Simulation summary

PBE0@PBE gives a sheet of WSeTe [R3m] (3 layers) (remark: doubtful: the step to a band edge, which was taken from another method's bands, may not hold here) an ionization potential of 5.8 eV.
r2SCAN+rVV10 gives the (101̄0) MgS surface [No. 186] (3.5 Å film) an ionization potential of 4.9 eV.